rhombohedral ordered Mg0.6Zn0.4O [R-3m]; MS0; enthalpy of formation: -2.3 eV per atom
monoclinic cadmium orthostannate (Cd2SnO4) [C2/m]; GGA-PBEsol (remark: doubtful); static ε_r: 15
Ti3SnC [Pm-3m]; LAK; cell volume per atom: 16 Å³ per atom
orthorhombic ordered BaZn2AlSi0.5Ge0.5 [Amm2], -2.25% axial strain in the [001] direction; r²SCAN; cell volume per atom: 22 Å³ per atom
rhombohedral Cu2In4Ni [R-3m], (0001)-plane biaxial strain: +3%; GGA-PBEsol; cell volume per atom: 19 Å³ per atom
tetragonal BiBr2CaClPb2 [P4/mmm]; GGA-PBEsol; density of states within about 0.2 eV of the Fermi energy: 0.186 states/eV per atom; arithmetic mean of the Voigt and Reuss shear moduli: 11.74 GPa; Hill Young's modulus E_H: 31.51 GPa; stiffness matrix element C11: 71.01 GPa; stiffness matrix element C12: 17.21 GPa; stiffness matrix element C13: 12.30 GPa
rhombohedral Mg3S5Se2Zn4 [R3m], sheared by +3.6% between the [0001] and [11-20] axes; sX-LDA; calculated smallest direct gap: 2.562 eV
cubic ordered PtAl0.25Ga0.75Ge [P-43m], +2% axial strain in the [001] direction; vdW-DF2; cell volume per atom: 21 Å³ per atom
tetragonal AgSc4Zr [P4/mmm]; MACE-MPA-0 (machine-learned potential); cell volume per atom: 23 Å³ per atom
tetragonal magnesium gallium selenide (MgGa2Se4) [P-42m]; MS2; enthalpy of formation: -0.8 eV per atom
zircon-type lutetium vanadate [I41/amd], +1% axial strain in the [110] direction; r²SCAN; mean ε_trans: -0.395 %
rhombohedral Hf2PS2 [R-3m]; DFT-LDA; calculated bandgap energy: 0.0 eV